Calculated properties

According to r2SCAN+rVV10, the band of the torsion of OH bonded to Si (mixed with the motion of the slab's own bonds; the highest in wavenumber of 3 such; one mode per cell) at the reacting site after the step Si-O-H* + HfCl4 → Si-O-HfCl3* + HCl (earlier: SiCl4 binds at O-H and loses Cl as HCl, then H2O replaces the grafted group's Cl with OH, releasing HCl (three times)) on low-cristobalite SiO2(101) (single-silanol coverage: 4.9 nm⁻²) (1.6 nm² cell) (remark: not checked against measurements; the product may have lower forms; less sure, as it couples to atoms that were held) has an infrared intensity (per cell, field normal to the surface) of 26 km/mol. According to DD-RSH-CAM, Mo on Zn's site in zinc-blende ZnS (space group F-43m) has a highest stable charge of 2 e and a lowest stable charge of -1 e. At the level of a mean-field microkinetic model on r2SCAN+rVV10//rev-vdW-DF2 (worse than guessing on published processes), thermal ALD of Ru on Ru(10-11) from Ru(PhEt)(chd), then HCOOH (doses: 10 Pa for 2 s then 100 Pa for 10 s, with 5 s purges, PhEt: ethylbenzene, chd: 1,3-cyclohexadiene) (remark: this model missed its lab check; the model has no sink for the precursor's carbon, so any that stays limits growth; no growth of Ru, with solid C favoured; that may be false, as this functional puts deposition too far uphill) shows a net Ru growth per cycle (100 °C) of 0.024 atoms/nm². At the LAK on r2SCAN geometries level, an O atom (bonded to 1 Ga and 2 Zn at 1.80 to 1.94 Å) in a-GaZnO (Ga:Zn = 1:1) (defect-free, quenched sample 8) (remark: such values missed their lab check; a learned potential made the glass) shows a quadrupole coupling C_Q of ¹⁷O of 3.76 MHz.